First-principles data

* low-density amorphous InGaZnO4 (4.75 g/cm³), Ga atom (neighbours O at 1.82, 1.88 and 1.91 Å; H at 1.55 Å; nearest metal Zn at 2.96 Å; 1.55 Å from the defect) at an O vacancy holding one H (charge -1; as H on metal; the missing O was bonded to 2 In and 1 Ga; nearest metals Ga at 1.7 Å, In at 2.6 Å, Ga at 3.2 Å, Zn at 3.3 Å and In at 3.5 Å): LAK ΔSCF on r2SCAN geometries (remark: not checked against measurements; a learned potential made the glass; it may ionize in a larger cell; metals trap two of the electrons, and in HSE06 such forms are almost never as stable as charge +1; without the cell's charged background, about 0.2 eV higher per unit of positive charge) core-level Ga 2p binding-energy shift (relative to its element's mean in the defect-free film) -0.01 eV